crystal & space group & system & experiment & theory & remark & result \\
\hline
polar orthorhombic (Pca21) HfO2 with Y on 3.12% of the cation sites and Ta on 3.12% of the cation sites & - & stress-free, one quasi-random Hf30YTaO64 cell & - & GGA-PBEsol & not checked against measurements & calculated energy band gap (counting any defect levels) 3.72 eV \\
anatase titanium dioxide & No. 141 & - & band gap = 3.15 eV (anatase) & DD-PBE0 on r²SCAN+rVV10 geometries & - & calculated energy band gap 3.50 eV \\
Si-doped orthorhombic Pbcn HfO$_2$ with 6.25% of cation sites doped & - & in-plane cell vectors of the polar phase's (001) plane scaled by -1% biaxial strain, own orientation of lowest energy, one special quasi-random Hf$_{30}$Si$_2$O$_{64}$ cell & - & GGA-PBEsol & not checked against measurements & calculated energy band gap (counting any defect levels) 4.31 eV \\
tetragonal (P42/nmc) ZrO2 with Ca on 3.12% of the cation sites and Nb on 6.25% of the cation sites & - & stress-free, one quasi-random Zr29Nb2CaO64 cell & - & HSE & not checked against measurements & calculated energy band gap (counting any defect levels) 5.09 eV \\
monoclinic P21/c Hf$_{0.5}$Zr$_{0.5}$O$_2$ co-doped with Al (12.5%) and Nb (12.5%) on the cation sublattice & - & fully relaxed Hf$_{12}$Zr$_{12}$Al$_4$Nb$_4$O$_{64}$ supercell, one special quasi-random structure & - & HSE06 on r²SCAN+rVV10 geometries & not checked against measurements & calculated energy band gap (counting any defect levels) 4.40 eV \\
Zn/Zr co-doped rocksalt AlN with 25% Zn and 25% Zr on the cation sites & - & fully relaxed Al$_{24}$Zn$_{12}$Zr$_{12}$N$_{48}$ supercell, one special quasi-random structure & - & GGA-PBEsol & the same calculation in HSE06 missed its lab check & calculated energy band gap (counting any defect levels) 1.28 eV \\
Mg and Si co-doped wurtzite AlN (8.33% and 8.33% of cation sites, respectively) & - & (0001) film, equibiaxial strain -2%, one SQS realization, cell contents Al$_{40}$Mg$_4$Si$_4$N$_{48}$ & - & DFT-LDA & the same calculation in HSE06 missed its lab check & calculated energy band gap (counting any defect levels) 3.90 eV \\
polar orthorhombic (Pca21) Hf$_{0.5}$Zr$_{0.5}$O$_2$ with Y on 6.25% of the cation sites and compensating vacancies on 1.56% of the O sites & - & (111) film, biaxial strain ε = 0%, one Hf$_{15}$Zr$_{15}$Y$_2$O$_{63}$ quasirandom cell, lowest-lying unconstrained +P to −P path found, 32 f.u. & - & HSE06 on r²SCAN+rVV10 geometries & - & calculated energy band gap (at the transition state) 5.31 eV \\
polar orthorhombic (Pca21) ZrO$_2$ with Sc on 6.25% of the cation sites and compensating vacancies on 1.56% of the O sites & - & (111) film, equibiaxial strain -1%, one SQS realization, cell contents Zr$_{30}$Sc$_2$O$_{63}$ & - & HSE06 on r²SCAN+rVV10 geometries & not checked against measurements & calculated energy band gap (counting any defect levels) 4.90 eV \\
rutile-structured TiO$_2$ with Ti-site Si substitution (2 in 8 f.u.) & - & one SQS realization, zero-stress geometry, s.g. Cm & - & HSE06 on r²SCAN+rVV10 geometries & not checked against measurements & calculated energy band gap 3.50 eV \\
Zn and W co-doped wurtzite GaN (6.25% and 2.08% of cation sites, respectively) & - & fully relaxed Ga$_{44}$Zn$_3$WN$_{48}$ supercell, one special quasi-random structure & - & HSE & this method missed its lab check & calculated energy band gap (counting any defect levels) 2.57 eV \\
tetragonal (P42/nmc) phase of ZrO$_2$ doped with Gd on 6.25% of cation sites, with 1.56% of the O sites vacant for charge compensation & - & fully relaxed Zr$_{30}$Gd$_2$O$_{63}$ supercell, one special quasi-random structure & - & HSE06 on r²SCAN+rVV10 geometries & not checked against measurements; 4f levels left out & calculated energy band gap (counting any defect levels) 5.65 eV \\
monoclinic HfO$_2$, space group P21/c, doped with erbium (12.5% of cation sites) and containing 3.12% compensating oxygen vacancies & - & fully relaxed Hf$_{28}$Er$_4$O$_{62}$ supercell, one special quasi-random structure & - & HSE & not checked against measurements; 4f levels left out & calculated energy band gap (counting any defect levels) 5.29 eV \\
Al-substituted rutile TiO$_2$ (8-f.u. supercell, 2 Al_Ti, 1 oxygen vacancy) & - & lowest-energy arrangement considered, +1% biaxial epitaxial strain, (110) film, space group Cm, No. 8 & - & GGA-PBEsol & not checked against measurements & calculated energy band gap 2.20 eV \\
Y-substituted wurtzite Al$_{0.67}$Sc$_{0.33}$N (8.33% cation-site substitution) & - & (0001) film, equibiaxial strain +3%, one SQS realization, cell contents Al$_{28}$Sc$_{16}$Y$_4$N$_{48}$ & - & DFT-LDA & the same calculation in HSE06 missed its lab check & calculated energy band gap (counting any defect levels) 2.00 eV \\
Be and Sn co-doped wurtzite AlN (8.33% and 8.33% of cation sites, respectively) & - & fully relaxed Al$_{40}$Be$_4$Sn$_4$N$_{48}$ supercell, one special quasi-random structure & - & r²SCAN+rVV10 & the same calculation in HSE06 missed its lab check & calculated energy band gap (counting any defect levels) 3.07 eV \\
polar orthorhombic (Pca21) HfO$_2$ with B on 12.5% of the cation sites and compensating vacancies on 3.12% of the O sites & - & zero external stress, single Hf$_{28}$B$_4$O$_{62}$ SQS cell, lowest-lying free (unconstrained) switching path found, 32-f.u. cell & - & HSE06 on r²SCAN+rVV10 geometries & the saddle is unconfirmed & calculated energy band gap (at the transition state) 5.59 eV \\
Ti-substituted Pca2₁ ZrO$_2$, 6.25% of cation sites & - & (001) film, biaxial strain ε = +1%, one Zr$_{30}$Ti$_2$O$_{64}$ quasirandom cell, lowest-lying unconstrained +P to −P path found, 32 f.u. & - & HSE06 on r²SCAN+rVV10 geometries & - & calculated energy band gap (at the transition state) 4.92 eV \\
a (110) superlattice of rock-salt MgO and CaO & - & 2 and 2 cation planes in turn, stress-free, space group Pmmn & - & DD-PBE0 on r²SCAN+rVV10 geometries & not checked against measurements & calculated energy band gap 7.04 eV \\
MgO/BeO superlattice (rock salt, (001) orientation) & - & alternating 5 and 1 cation planes, zero stress, space group P21 & - & DD-PBE0 on r²SCAN+rVV10 geometries & not checked against measurements; functionals give different space groups & calculated energy band gap 7.82 eV \\
polar o-phase of ZrO$_2$ (Pca2₁) & - & +3% biaxially strained (001) film, homogeneous polarization reversal by polar/spacer layer interchange & - & HSE06 on r²SCAN+rVV10 geometries & - & calculated energy band gap (at the transition state) 5.62 eV \\
polar orthorhombic (Pca21) Hf$_{0.5}$Zr$_{0.5}$O$_2$ with Sc on 6.25% of the cation sites and compensating vacancies on 1.56% of the O sites & - & (111) film, -3% biaxial strain, Hf$_{15}$Zr$_{15}$Sc$_2$O$_{63}$ SQS cell, homogeneous polarization switching via Pbcm with O crossing the cation planes & - & HSE06 on r²SCAN+rVV10 geometries & - & calculated energy band gap (at the transition state) 4.59 eV \\
antipolar orthorhombic (Pbca) Hf0.5Zr0.5O2 with Al on 3.12% of the cation sites and Ta on 3.12% of the cation sites & - & stress-free, one quasi-random Hf15Zr15AlTaO64 cell & - & HSE06 on r²SCAN+rVV10 geometries & not checked against measurements & calculated energy band gap (counting any defect levels) 5.26 eV \\
2D NbOBr$_2$ (monolayer, NbOI$_2$ prototype) & - & at -2% strain along the halogen-bridged axis with the other axis held, relaxed from a polar start & - & HSE06 on r²SCAN+rVV10 geometries & not checked against measurements & calculated energy band gap 1.88 eV \\